{"compound": "CdMgRh₈Si₂Zn₄", "space_group": "I4/mmm", "method": "mTASK", "density of states within about 0.4 eV of the Fermi energy [states/eV per atom]": 0.286}
{"compound": "Ca4GaTaO8", "space_group": "Cmmm", "method": "mBJ", "remark": "doubtful", "effective mass of electrons [mₑ]": 1.35}
{"compound": "Co3Ni4", "space_group": "I4/mmm", "system": "at 6 GPa", "method": "DFT (r2SCAN)", "density of states within about 0.2 eV of the Fermi energy [states/eV per atom]": 0.880, "spin polarization ratio near the Fermi energy [%]": -71.88, "largest on-site spin moment [Bohr magnetons]": 1.889}
{"compound": "Ag₂GeNiSe₄", "space_group": "I-4", "system": "without spin polarization", "method": "hybrid DFT (HSE06)", "density of states within about 0.4 eV of the Fermi energy [states/eV per atom]": 0.547, "relative energy E_rel (FM-initialized state taken as zero) [meV per Ni atom]": 1352}
{"compound": "AuMg₄PdPt₂", "space_group": "R-3m", "method": "DFT-LDA", "computed band-gap energy [eV]": 0.00}
{"compound": "Ga3PAs2", "space_group": "I-4m2", "method": "PET-OMat-S (machine-learned potential)", "C44 [GPa]": 51.00, "Poisson's ratio (Voigt–Reuss–Hill average)": 0.238, "calculated Vickers hardness (empirical relation) [GPa]": 6.113, "aggregate compressional wave velocity VP [km s⁻¹]": 4.990, "polycrystalline transverse sound velocity [km s⁻¹]": 2.924, "elastic Debye temperature θD [K]": 340.4}
{"compound": "Au₂Ca₃Sb₄Zn₂", "space_group": "P-3m1", "system": "biaxially strained by +2.4% in the (0001) plane", "method": "hybrid DFT (HSE06)", "density of states within about 0.4 eV of the Fermi energy [states/eV per atom]": 0.068}
{"compound": "Mo₂NiW", "space_group": "R-3m", "system": "at the lattice parameters of NbMo₂Ni", "method": "hybrid DFT (HSE06)", "computed band-gap energy [eV]": 0.00}